Compound & Symmetry & System & Functional & Result \\
\hline
TaNi3 & #194 & - & r2SCAN+rVV10 & density of states within about 0.4 eV of the Fermi level 0.485 states/eV per atom \\
Mn3Fe8Si5 & Pm-3m & - & LDA & density of states within about 0.4 eV of the Fermi level 0.738 states/eV per atom; spin polarisation near the Fermi level 71.21 %; largest spin moment on one atom 2.380 μB \\
VRh3 & Pm-3m & Fe substituting for V, 12.5% Fe & AM05 & density of states within about 0.4 eV of the Fermi level 0.807 states/eV per atom; spin polarisation near the Fermi level 4.44 %; net spin moment of the cell 4.234 μB; largest spin moment on one atom 3.101 μB \\
Ti2MnIr2CuGa2 & P-4m2 & - & OFR2 & density of states within about 0.4 eV of the Fermi level 0.368 states/eV per atom \\